As2S3 (Pmn21, No. 31) by r²SCAN+rVV10 -> density 3.11 g/cm³, energy above competing phases 21 meV/atom, cohesive energy 3.22 eV/atom; vs experiment: As2S3 (orpiment, P21/c): density = 3.49 g/cm³ (from X-ray cell); As2S3 (phase not stated): cohesive energy = 3.32 eV per atom (heats of formation)